DFT (r2SCAN) predicts that tetragonal intermetallic ScZrZn2 (P4/mmm, No. 123) has an average interband contribution to Im(ε) in the 800–2500 nm range of 21.
DFT (r2SCAN) predicts that tetragonal intermetallic MgMoSn4 (I4/mcm, No. 140) has an average interband contribution to Im(ε) in the 800–2500 nm range of 20.
DFT (r2SCAN) predicts that orthorhombic calcium gallium germanide (Ca3Ga3Ge2) (Cmcm, No. 63) has an average interband contribution to Im(ε) in the 800–2500 nm range of 18.
r2SCAN+rVV10 gives tetragonal intermetallic Ba2Au4InBi3 (P-4m2, No. 115) an average interband contribution to Im(ε) in the 800–2500 nm range of 28.
DFT (r2SCAN) predicts that hexagonal intermetallic ZrCoIn (P-62m, No. 189) has an average interband contribution to Im(ε) in the 800–2500 nm range of 24.
DFT (r2SCAN) predicts that V4AlC3 MAX phase (P63/mmc, No. 194) has an average interband contribution to Im(ε) in the 800–2500 nm range of 32.
DFT (r2SCAN) gives LaRhGa (Pnma) an average interband contribution to Im(ε) in the 800–2500 nm range of 31.
DFT (r2SCAN) predicts that orthorhombic manganese iron germanide (Mn2FeGe3) (Cmmm, No. 65) has an average interband contribution to Im(ε) in the 800–2500 nm range of 20.
r2SCAN+rVV10 predicts that hexagonal dysprosium iron antimonide (Dy6FeSb2) (P-62m, No. 189) has an average interband contribution to Im(ε) in the 800–2500 nm range of 30.
DFT (r2SCAN) gives Sc3Hf2Zr (P21/m) an average interband contribution to Im(ε) in the 800–2500 nm range of 30.
DFT (r2SCAN) gives orthorhombic intermetallic LaNi2Ga3 (Cmcm, No. 63) an average interband contribution to Im(ε) in the 800–2500 nm range of 33.
DFT (r2SCAN) gives orthorhombic Cu2AsS3 (Cmc21, No. 36) an average interband contribution to Im(ε) in the 800–2500 nm range of 6.9.
DFT (r2SCAN) predicts that tetragonal intermetallic MnFe3Al4 (P4/mmm, No. 123) has an average interband contribution to Im(ε) in the 800–2500 nm range of 40.
DFT (r2SCAN) gives tetragonal intermetallic Sc5Ru4In (P4/mmm, No. 123) an average interband contribution to Im(ε) in the 800–2500 nm range of 20.
DFT (r2SCAN) gives orthorhombic lanthanum rhodium germanide (La3Rh4Ge4) (Immm, No. 71) an average interband contribution to Im(ε) in the 800–2500 nm range of 38.
r2SCAN+rVV10 gives tetragonal lanthanum gold antimonide (LaAuSb2) (I4/mmm, No. 139) an average interband contribution to Im(ε) in the 800–2500 nm range of 16.
DFT (r2SCAN) predicts that orthorhombic intermetallic Ta2Ni3Rh3 (Pmmm, No. 47) has an average interband contribution to Im(ε) in the 800–2500 nm range of 32.
DFT (r2SCAN) predicts that hexagonal intermetallic Pd6Cu2Ag (P-6m2, No. 187) has an average interband contribution to Im(ε) in the 800–2500 nm range of 31.
DFT (r2SCAN) gives tetragonal intermetallic Ti2RhIn (P4/mmm, No. 123) an average interband contribution to Im(ε) in the 800–2500 nm range of 34.
DFT (r2SCAN) predicts that Sc4Au3Al (R-3m) has an average interband contribution to Im(ε) in the 800–2500 nm range of 28.
DFT (r2SCAN) predicts that orthorhombic intermetallic LaAuAl (Pnma, No. 62) has an average interband contribution to Im(ε) in the 800–2500 nm range of 33.
DFT (r2SCAN) predicts that MgZrAu4 (C2/m) has an average interband contribution to Im(ε) in the 800–2500 nm range of 22.
DFT (r2SCAN) gives monoclinic silver fluoride (Ag5F2) (C2/m, No. 12) an average interband contribution to Im(ε) in the 800–2500 nm range of 6.2.
DFT (r2SCAN) gives Sr2ScZn3Sn4 (P-4m2) an average interband contribution to Im(ε) in the 800–2500 nm range of 17.
DFT (r2SCAN) gives tetragonal intermetallic Au6Zn (P4/mmm, No. 123) an average interband contribution to Im(ε) in the 800–2500 nm range of 43.
DFT (r2SCAN) predicts that Sc2PdB6 (Pbam) has an average interband contribution to Im(ε) in the 800–2500 nm range of 33.
DFT (r2SCAN) predicts that trigonal intermetallic Zr2NiPd3Al2 (P3m1, No. 156) has an average interband contribution to Im(ε) in the 800–2500 nm range of 22.
DFT (r2SCAN) predicts that orthorhombic intermetallic Sc3TaCo4 (Pmmm, No. 47) has an average interband contribution to Im(ε) in the 800–2500 nm range of 19.
DFT (r2SCAN) gives orthorhombic iron cobalt aluminum silicide (FeCoAlSi) (Pmmm, No. 47) an average interband contribution to Im(ε) in the 800–2500 nm range of 18.
DFT (r2SCAN) gives monoclinic Ca7Si3N2 (P2/m, No. 10) an average interband contribution to Im(ε) in the 800–2500 nm range of 5.1.
DFT (r2SCAN) predicts that orthorhombic scandium ruthenium silicide (Sc6Ru5Si) (Cmmm, No. 65) has an average interband contribution to Im(ε) in the 800–2500 nm range of 37.
DFT (r2SCAN) gives CaMg2Pd3 (P4/mmm) an average interband contribution to Im(ε) in the 800–2500 nm range of 25.